crystal	system	theory	remark	result
Pca2_1 HfO2 (111) slab in vacuum (5 cation layers)	polar axis c, with 1 × (3 O replaced by 2 N) on each face per 45 Å² cell	one-shot HSE06 on r²SCAN+rVV10 orbitals and geometries	not checked against measurements; the k-mesh can miss a band edge	ionization energy (IE) of the surface toward which the polarization points 6.31 eV; ionisation energy at the polarisation's negative face 7.07 eV; electron affinity of the positive polar surface 1.88 eV; electron affinity E_vac − EC on the side with negative bound polarization charge 2.64 eV; calculated energy gap (counting any surface states) 4.4 eV
a free-standing (001) film of 6 cation layers cut from polar orthorhombic (Pca21) ZrO2	polar axis c, with 2 HCl taken up on each face per 27 Å² cell, faces named by its polarization as cut	one-shot HSE06 on r²SCAN+rVV10 orbitals and geometries	not checked against measurements; the film left that phase as it relaxed, and what it became depends on the search; sensitive to the arrangement of H; the k-mesh can miss a band edge	ionization energy (IE) of the surface toward which the polarization points 8.67 eV; ionisation energy at the polarisation's negative face 8.68 eV; electron affinity of the positive polar surface 3.79 eV; electron affinity E_vac − EC on the side with negative bound polarization charge 3.79 eV; calculated energy gap (counting any surface states) 4.9 eV
Pca2_1 Hf0.5Zr0.5O2 (100) slab in vacuum (6 cation layers)	polar axis c, Hf and Zr in alternate planes, at -1.5% biaxial strain, bare	r²SCAN+rVV10	the same calculation in HSE06 missed its lab check; the k-mesh can miss a band edge	ionization energy from the bulk VBM at the positive polar surface 7.89 eV; ionisation energy from the bulk band edge (polarisation's negative face) 8.09 eV
a free-standing (110) film of 12 cation layers cut from rock salt (Fm-3m) MgO	bare	r²SCAN+rVV10	not checked against measurements; the k-mesh can miss a band edge	E_vac − E_VBM averaged over both surfaces 4.86 eV; electron affinity averaged over both surfaces 2.19 eV; calculated energy gap (counting any surface states) 2.7 eV
freestanding anatase (I41/amd) TiO2 (112) slab with 4 cation layers	bare	one-shot HSE06 on r²SCAN+rVV10 orbitals and geometries	this method missed its lab check; the k-mesh can miss a band edge	E_vac − E_VBM(bulk) averaged over both surfaces 8.86 eV